Calculated properties

Sc6As3PS2 [#2], substitutional N impurity at the S site (NS), site fraction 1/6 / HSE / density of states within about 0.4 eV of the Fermi level: 0.225 states/eV per atom
Co6Al3Ga5 [Pm] / r²SCAN / density of states within about 0.4 eV of the Fermi level: 0.683 states/eV per atom
CuCo3Al2 [#123] / DFT-LDA / density of states within about 0.4 eV of the Fermi level: 1.002 states/eV per atom / spin polarisation near the Fermi level: -21.06 % / largest spin moment on one atom: 0.361 μB
Fe5B2Si [I4/mcm] / HISS / density of states within about 0.4 eV of the Fermi level: 0.266 states/eV per atom / spin polarisation near the Fermi level: -29.48 % / largest spin moment on one atom: 2.938 μB
Nb3WSe8, neutral W-on-Nb antisite (WNb) (site 3 of 3) in a sheet, 36-atom supercell / HSE12 / density of states within about 0.4 eV of the Fermi level: 0.214 states/eV per atom
Zr2Cu2GeSiP2 [#115], neutral Zr interstitial (Zr_i), 32-atom supercell / vdW-DF2 / density of states within about 0.4 eV of the Fermi level: 0.287 states/eV per atom
2H-tantalum disulfide, substitutional Sn impurity at the S site (SnS), site fraction 1/16 / r2SCAN+D3(BJ) (remark: doubtful: the average over energy may be far from the value at the Fermi level itself, and can even change the other way) / density of states within about 0.4 eV of the Fermi level: 0.442 states/eV per atom
BaRh3Ge2 [Imma] / HISS / density of states within about 0.4 eV of the Fermi level: 0.288 states/eV per atom
TaGe [#216] / WC / density of states within about 0.4 eV of the Fermi level: 0.823 states/eV per atom
YRuAl11 [P-1] / HSE / density of states within about 0.4 eV of the Fermi level: 0.344 states/eV per atom
Nb4B2SnGe [#187], neutral interstitial O (O_i), 32-atom supercell / HSE / density of states within about 0.4 eV of the Fermi level: 0.356 states/eV per atom
molybdenum mononitride (MoN) [#159], substitutional Hf impurity at the Mo site (HfMo) (site 1 of 2), site fraction 1/24 / GGA-PBEsol / density of states within about 0.4 eV of the Fermi level: 0.416 states/eV per atom
Ti2GaC MAX phase [#194], substitutional Ag impurity at the Ti site (AgTi), site fraction 1/16 / HSE / density of states within about 0.4 eV of the Fermi level: 0.361 states/eV per atom
RhPtPdSn [#47], neutral Pd-on-Pt antisite (PdPt), 32-atom supercell / TASK / density of states within about 0.4 eV of the Fermi level: 0.743 states/eV per atom
SrMg2PtSi [#107], substitutional Au impurity at the Pt site (AuPt), site fraction 1/5 / AM05 / density of states within about 0.4 eV of the Fermi level: 0.428 states/eV per atom
Ru2CoCu2Al5 [P4mm], Fe substituting for Co, 1 in 4 / r2SCAN+rVV10 / density of states within about 0.4 eV of the Fermi level: 0.349 states/eV per atom / spin polarisation near the Fermi level: -5.98 % / net spin moment of the cell: 3.672 μB / largest spin moment on one atom: 2.327 μB
Y4Se3S [#221], neutral vacancy on the Se sublattice (VSe), 32-atom supercell / MS1 / density of states within about 0.4 eV of the Fermi level: 0.509 states/eV per atom
Sn2Pt3SSe9 [#156], neutral vacancy on the Se sublattice (VSe) (site 3 of 9), 45-atom supercell / rVV10 / density of states within about 0.4 eV of the Fermi level: 0.270 states/eV per atom
barium disilicide (BaSi2) [#191], substitutional Cs impurity at the Ba site (CsBa), Cs doping level: 6.25% / r²SCAN / density of states within about 0.4 eV of the Fermi level: 0.478 states/eV per atom
LaPdAuAg [#160], neutral vacancy on the Pd sublattice (VPd), 32-atom supercell / r2SCAN-L / density of states within about 0.4 eV of the Fermi level: 0.427 states/eV per atom
Y6RuRh5 [#65], neutral Y-on-Rh antisite (YRh) (site 1 of 3), 36-atom supercell / r2SCAN+SOC / density of states within about 0.4 eV of the Fermi level: 0.430 states/eV per atom
FeCoSn4 [#97], neutral vacancy on the Co sublattice (VCo), 24-atom supercell / vdW-DF-cx / density of states within about 0.4 eV of the Fermi level: 0.721 states/eV per atom / spin polarisation near the Fermi level: -32.97 % / net spin moment of the cell: 9.023 μB / largest spin moment on one atom: 2.080 μB
BaMnAl3 [#221], neutral Ba-on-Al antisite (BaAl), 40-atom supercell / HSE (remark: doubtful) / density of states within about 0.4 eV of the Fermi level: 0.241 states/eV per atom
Ca2Ag4ZnGa3 [#115], neutral vacancy on the Ca sublattice (VCa), 30-atom supercell / GGA-PBEsol / density of states within about 0.4 eV of the Fermi level: 0.459 states/eV per atom